Computed values

| Compound | Symmetry | Functional | Mass per unit volume [g/cm³] | Formation energy with respect to competing phases [meV per atom] | Cohesive energy of the solid [eV atom⁻¹] | Density of states at the Fermi level [per eV per atom] |
|---|---|---|---|---|---|---|
| CsHf3ZrN5 | Pm | r²SCAN+rVV10 | 7.55 | 38 | 6.81 | 0.11 |